- amorphous In2O3, In atom (bonded to 5 O at 2.07 to 2.32 Å), defect-free, quenched sample 5: HSE06 on r²SCAN geometries (remark: such values missed their lab check, which had only other elements; a learned potential made the glass; the sign means little, as η is near 1) ¹¹⁵In NQCC (C_Q) 103 MHz